First-principles data

Ta5B2Si in Fmmm | r2SCAN+D3(BJ)-ATM+SOC | density of states within about 0.4 eV of the Fermi level: 0.315 states/eV per atom
Co2Pt2Ni3 in I4/mmm, (001) facet, 12.2 Å thin film | DFT (r2SCAN) | work function: 5.60 eV
GdTlSe2 in R-3m | DFT (PBEsol) | formation energy: -1.37 eV per atom
FeF2 in Pbcn | DFT (PBEsol) (remark: not the ground state) | lattice constant a: 4.938 Å | lattice constant b: 5.736 Å | lattice constant c: 4.880 Å | density: 4.509 g/cm³ | mean distance to the nearest neighbour: 2.032 Å | shortest distance between two atoms: 2.032 Å; vs experiment: FeF2 (rutile, P42/mnm): density 4.28 g/cm³
LaYInGa in F-43m, (110) facet, 5.3 Å thin film | DFT (r2SCAN) | density of states within about 0.2 eV of the Fermi level: 1.052 states/eV per atom
TiWN in I4_1md, S substituting for N, site fraction 1/10 | DFT (r2SCAN) | lattice constant a: 4.294 Å | lattice constant c: 7.972 Å | mean distance from the doped site to its 6 nearest neighbours: 2.298 Å | change in volume per atom: 2.945 %
Zn3CdSSeTe2 in Amm2 | hybrid DFT (HSE06) (remark: doubtful: it includes the strain energy of another functional's geometry) | energy of mixing from Cd4SSeTe2 and Zn4SSeTe2 in the Amm2 structure: 5.061 meV/atom
Ti4Ru5Al in P4/mmm, Hf substituting for Ti (14-fold site), 25% Hf-doped | DFT (r2SCAN) | density of states within about 0.4 eV of the Fermi level: 0.262 states/eV per atom
Cu2ZnSnS4 in I-4, Pt substituting for Zn, site fraction 1/4 | DFT (PBEsol) (remark: doubtful: the moment doesn't fit the electron count, so bands are partly filled on this k-mesh) | net spin moment of the cell: 0.667 μB | largest spin moment on one atom: 0.166 μB
YGeS in I4/mmm, (100) facet, 7.5 Å thin film | DFT (PBEsol) | surface energy: 1.15 J/m²
CaPtAs in Pmc2_1, (110) facet, 7.8 Å thin film | HISS | calculated band gap: 0.54 eV; vs experiment: bulk CaPtAs (I41md): band gap 0 eV (a metal, no gap)
WMoRu6 in P-3m1, (0001) facet, 8.6 Å thin film | DFT (r2SCAN) | mean distance to the nearest neighbour: 2.547 Å | distance between the film's outermost nuclei: 6.393 Å | shortest distance between two atoms: 2.528 Å
TiCoAl4 in Amm2, neutral Ti vacancy, 36-atom cell, from the pure elements | hybrid DFT (HSE06) (remark: doubtful: it includes the strain energy of another functional's geometry) | formation energy: 1.67 eV
FeSi-type RuSi, Mn substituting for Si, site fraction 1/16 | BEEF-vdW | substitution energy: 1.56 eV
Mg2CuNiGe2, (010) film, about 12 Å thick ({001} on the underlying tetragonal axes), with In for the outermost Mg | hybrid DFT (HSE06) | calculated band gap: 0.00 eV
NbIrCuAl in F-43m, (110) facet, 8.7 Å thin film | PET-OMat-S+D3(BJ) (machine-learned potential) | surface energy: 2.49 J/m²
FeAlSi in I4mm, neutral Si-site vacancy, 27-atom host supercell, chemical potentials taken from the elemental phases | DFT-LDA (remark: doubtful: it includes the strain energy of another functional's geometry) | formation energy: 0.03 eV
LaRhNiAl2 in P4/nmm, (100) surface, 4.3 Å film | BEEF-vdW | work function: 2.87 eV
AgP2BiS6 in P-1, Sb substituting for Bi, 1 in 4 | DFT (r2SCAN) | lattice constant a: 6.443 Å | lattice constant b: 7.403 Å | lattice constant c: 9.831 Å | mean distance from the doped site to its 7 nearest neighbours: 2.919 Å | change in volume per atom: 0.667 %
Y4SeS3Te2 in C2 | hybrid DFT (HSE06) | volume: 30.7 Å³ per atom
Ru2CoAl2 in I4/mmm | DFT (PBEsol) | elastic constant C13: 152.7 GPa | elastic constant C33: 267.9 GPa | elastic constant C44: 160.1 GPa | largest spin moment on one atom: 1.860 μB | magnetocrystalline anisotropy (positive for an easy axis): 0.025 meV/atom | magnetocrystalline anisotropy per volume (positive for an easy axis): 0.302 MJ/m³
Zr2NbCN2 in I4/mmm, (001) facet, 13.7 Å thin film | DFT (r2SCAN) | work function: 2.29 eV
WMoSi2 in P4mm, neutral antisite Mo on the W sublattice, 32-atom host supercell, chemical potentials taken from the elemental phases | rev-vdW-DF2 (remark: doubtful: it includes the strain energy of another functional's geometry) | formation energy: -0.23 eV
RaCa2As2 in P-3m1, (11-20) surface, 12.2 Å film | hybrid DFT (HSE06) | mean distance to the nearest neighbour: 3.012 Å | distance between the film's outermost nuclei: 9.680 Å | shortest distance between two atoms: 2.866 Å